First-principles data

Formula  Space group  System  Theory  Result
zinc-blende Si<sub>0.5</sub>Ge<sub>0.5</sub>  -  at 4 GPa  PBEsol  Hill shear modulus 58.10 GPa; modulus of elasticity (Hill average) 145.8 GPa; single-crystal elastic constant C11 155.9 GPa; single-crystal elastic constant C12 71.03 GPa; single-crystal elastic constant C44 71.70 GPa
LuCoNiO<sub>4</sub>  R3m  -  PET-OMat-S (machine-learned potential)  Hill shear modulus 49.63 GPa; modulus of elasticity (Hill average) 133.2 GPa; single-crystal elastic constant C11 194.3 GPa; single-crystal elastic constant C12 116.0 GPa; single-crystal elastic constant C13 107.7 GPa; single-crystal elastic constant C33 213.4 GPa